At the DFT (r2SCAN) level, B2 Ni1 Rh5 Sc2 [P4/mbm] shows a main component Vzz of the EFG tensor at Sc of -1.92 ×10²¹ V/m², a scandium electric field gradient (EFG) asymmetry parameter of 0.85, a Sc NQCC (absolute value) of 10.2 MHz, a highest-frequency Sc NQR line of 2.02 MHz, a main component Vzz of the EFG tensor at Ni of 8.18 ×10²¹ V/m² and a nickel electric field gradient (EFG) asymmetry parameter of 0.00.